{"formula": "Al_In with added F near the a-HfO₂/a-In₂O₃ interface", "case": "0.3 Å from interface 1 on the amorphous In₂O₃ side", "xc": "HSE06", "remark": "one site in one model; the passivant doesn't stay bonded at the defect; includes a wider rearrangement of the stack; its depth differs with its charge; not checked against measurements", "energy gain on capture of a free F atom (positive if bound), Fermi level at the a-In₂O₃ valence band maximum [eV]": 2.48}
{"formula": "N vacancy plus F close to the interface between HfO₂ and the (0001) face of GaN", "case": "1.5 Å into the GaN from its (0001) gallium-face interface with HfO₂ (interface 1)", "xc": "r2SCAN", "remark": "one site in one model; includes a wider rearrangement of the stack; its depth differs with its charge; not checked against measurements", "E_b(F) at constant q = 0 (vs. free F atom, E_b > 0 means bound) [eV]": 5.44}
{"formula": "V_O–F complex near the a-Al₂O₃/β-Ga₂O₃(2̄01) interface", "case": "1.0 Å from interface 2 on the amorphous Al₂O₃ side", "xc": "HSE06", "remark": "one site in one model; not checked against measurements", "E_b(F) at constant q = +1 (vs. free F atom, E_b > 0 means bound) [eV]": 7.41}
{"formula": "W_Ga with added F near the a-HfO₂/a-InGaZnO₄ interface", "case": "6.1 Å from interface 1 on the amorphous InGaZnO₄ side", "xc": "HSE06", "remark": "one site in one model; includes a wider rearrangement of the stack; an unsure charge correction; not checked against measurements", "energy gain on capture of a free F atom (positive if bound), Fermi level at the a-InGaZnO₄ valence band maximum [eV]": 0.88, "energy gain on capture of a free F atom (positive if bound), Fermi level at the centre of the a-InGaZnO₄ gap [eV]": 2.19, "F binding energy with E_F at the conduction band edge of a-InGaZnO₄ (free-atom reference, positive = bound) [eV]": 3.50}
{"formula": "Ge dangling bond backed by Si_2Ge, with added F, in the interface region of SiO₂ on a strain-relaxed Si₀.₅Ge₀.₅(001) substrate", "case": "0.5 Å deep in Si₀.₅Ge₀.₅, measured from interface 2", "xc": "r2SCAN", "remark": "one site in one model; the site was built around H, so may be tight; a lower structure may be missing; not checked against measurements", "E_b(F) at constant q = 0 (vs. free F atom, E_b > 0 means bound) [eV]": 4.97, "binding energy relative to an isolated F atom (positive if bound) with the Fermi level at the valence band maximum of Si₀.₅Ge₀.₅ [eV]": 4.88, "E_b vs. free F atom (E_F = E_v + E_g/2 in Si₀.₅Ge₀.₅, > 0 if bound) [eV]": 4.58, "E_bind(F) (isolated-atom reference, exothermic positive, E_F = E_CBM of Si₀.₅Ge₀.₅) [eV]": 4.28}
{"formula": "V_O + F near the interface of a-ZrO₂ on a-SiO₂", "case": "0.3 Å from interface 1 on the amorphous ZrO₂ side", "xc": "HSE06", "remark": "one site in one model; not checked against measurements", "E_b(F) at constant q = +1 (vs. free F atom, E_b > 0 means bound) [eV]": 6.90, "E_b(F) at constant q = 0 (vs. free F atom, E_b > 0 means bound) [eV]": 4.74, "F binding energy with E_F at the conduction band edge of a-ZrO₂ (free-atom reference, positive = bound) [eV]": 5.01}
{"formula": "N_O with added F near the a-SiO₂/a-InGaZnO₄ interface", "case": "6.5 Å from interface 1 on the amorphous InGaZnO₄ side", "xc": "HISS", "remark": "one site in one model; includes a wider rearrangement of the stack; an unsure charge correction; not checked against measurements", "E_b(F) at constant q = +4 (vs. free F atom, E_b > 0 means bound) [eV]": 2.85, "E_b(F) at constant q = +3 (vs. free F atom, E_b > 0 means bound) [eV]": 3.87, "E_b(F) at constant q = +2 (vs. free F atom, E_b > 0 means bound) [eV]": 3.55, "energy gain on capture of a free F atom (positive if bound), Fermi level at the centre of the a-InGaZnO₄ gap [eV]": 2.85}
{"formula": "P vacancy-F complex in the near-interface region of Al₂O₃ on In-terminated (001) InP", "case": "2.0 Å into the InP from interface 1, its upper cation-terminated (001) face against Al₂O₃", "xc": "HISS", "remark": "one site in one model; includes a wider rearrangement of the stack; not checked against measurements", "E_b(F) at constant q = -1 (vs. free F atom, E_b > 0 means bound) [eV]": 4.70}